- InScLuF7 (Immm): DFT-LDA me* 0.98 m₀
- HgZn3Cu2B2Se8 (C2): r2SCAN meta-GGA me* 0.13 m₀